Simulation summary

We ran DFT (r2SCAN) on tetragonal Nb3Ti2S2 (space group I4/mmm) and found that its net magnetic moment μ is 0.00 Bohr magnetons per atom.